First-principles data

r²SCAN predicts that the Sc-Pd-Pb compound Sc2Pd2Pb (P4/mbm) has a formation energy of -0.81 eV/atom. r²SCAN gives LuY3O6 (lutetium yttrium oxide) (R-3) a density of 6.07 g/cm³, an energy above competing phases of 14 meV/atom and a cohesive energy of 7.23 eV/atom. r2SCAN+U gives AgCrO(SO4) (C2/c) a density of 4.84 g/cm³ and an energy above competing phases of 132 meV/atom. r2SCAN+rVV10 predicts that Li3AlS3 (lithium aluminum sulfide) (P21) has a volume of 17.6 Å³/atom. r2SCAN+rVV10 gives Cs7Fe4Te8 (cesium iron telluride) (R3m) (remark: the magnetic order is undecided) a net magnetic moment of 0.37 μB/atom. r²SCAN gives CuMg2InSe4 (copper magnesium indium selenide) (Pmn21) a formation energy of -0.99 eV/atom. r2SCAN+rVV10 gives CoOF (Pca21) a largest atomic moment of 2.56 μB, a magnetisation of 0.00 T and a lead of parallel spins over the best other order of -222 meV per magnetic atom. r²SCAN gives MnRhZn (Imm2) a net magnetic moment of 0.00 μB/atom. r²SCAN predicts that Heusler Ni2CuSn has a density of 9.61 g/cm³, an energy above competing phases of 39 meV/atom, a cohesive energy of 4.21 eV/atom and a states at Fermi level of 0.51 per eV per atom. r²SCAN predicts that ZrOS (P213) has a net magnetic moment of 0.00 μB/atom. r2SCAN+rVV10 predicts that Cs2HgBr4 (P21/c) has a formation energy of -1.44 eV/atom. r2SCAN+rVV10 gives Sc2SI2 (R-3m) a formation energy of -1.70 eV/atom. HSE gives EuSO4 (Cmcm) a band gap by HSE06 of 3.63 eV. r²SCAN predicts that CaCoGe (calcium cobalt germanide) (Pnma) has a volume of 18.4 Å³/atom. r²SCAN predicts that the U-V compound U2V (P6/mmm) has a bulk modulus of 176 GPa. r2SCAN+rVV10 gives VWO4 (I41md) a largest atomic moment of 1.67 μB, a magnetisation of 0.54 T, a size of the spin polarisation at Fermi level of 100 % and a lead of parallel spins over the best other order of 13 meV per magnetic atom. GGA-PBE gives the Mn-Zn-Ga compound Mn2ZnGa (P4/mmm) a largest atomic moment of 2.71 μB, a magnetisation of 1.17 T, a size of the spin polarisation at Fermi level of 38 % and a lead of parallel spins over the best other order of 53 meV per magnetic atom. r2SCAN+rVV10 predicts that YVI6 (R-3) has a density of 5.14 g/cm³, an energy above competing phases of 90 meV/atom and a cohesive energy of 3.32 eV/atom. HSE predicts that CdGeO3 (C2/c) has a theoretical band gap of 3.32 eV. r2SCAN+U predicts that Mn7O8(AsO4) (F-43m) has a net magnetic moment of 1.50 μB/atom. DD-r2SCANH with spin-orbit coupling gives CaTaO2N (P212121) an excess of the least direct gap over the band gap by DD-r2SCANH of 0.00 eV. r2SCAN with spin-orbit coupling predicts that LiTlZn2S4 (lithium thallium zinc sulfide) (I-4) has a split-off energy of the valence edge in r2SCAN of 0.068 eV, a spin splitting at the valence edge in r2SCAN of 0.000 meV, a Rashba coefficient of the valence edge in r2SCAN of 0.06 eV Å, a spin splitting at the conduction edge in r2SCAN of 0.000 meV and a Rashba coefficient of the conduction edge in r2SCAN of 0.01 eV Å. r²SCAN predicts that Ce2GdAs2 (R-3m) has a volume of 29.7 Å³/atom. GGA-PBE predicts that U2N2Te (I4/mmm) has a formation energy of -1.32 eV/atom. r2SCAN+D4 gives NaCl-type YS a net magnetic moment of 0.00 μB/atom. r²SCAN gives LaOsAs2 (lanthanum osmium arsenide) (Pmma) a density of 9.13 g/cm³, an energy above competing phases of 229 meV/atom, a cohesive energy of 5.24 eV/atom and a states at Fermi level of 0.51 per eV per atom. r2SCAN+U, at 300 K with vibrations gives Li2MnTeO6 (P-31c) a volume at 300 K with vibrations by r2SCAN+U of 10.51 Å³ per atom. r2SCAN+U predicts that Sr2MnPtO6 (strontium manganese platinum oxide) (Fm-3m) has a largest atomic moment of 2.89 μB, a magnetisation of 0.40 T, a size of the spin polarisation at Fermi level of 30 % and a lead of parallel spins over the best other order of 58 meV per magnetic atom. the learned potential PET-OMATPES, at its own relaxed structure and not DFT's gives Gd5Au10Cd2In3 (I4/mmm) a volume in a learned potential, at its own relaxed structure of 21.37 Å³ per atom, a formation energy in a learned potential, at its own relaxed structures of -0.727 eV per atom and an energy above rivals in a learned potential, at its own relaxed structures of 0.0 meV per atom. r2SCAN+rVV10 predicts that Na5InS4 (sodium indium sulfide) (P21/m) has a volume of 22.7 Å³/atom. GGA-PBE predicts that V3MoSiB4 (Pmmn) has a bulk modulus of 263 GPa. HSEsol predicts that CsNaBaBr4 (cesium sodium barium bromide) (Pnma) has a theoretical least direct gap of 4.98 eV, a density of 3.34 g/cm³ and an energy above competing phases of 101 meV/atom.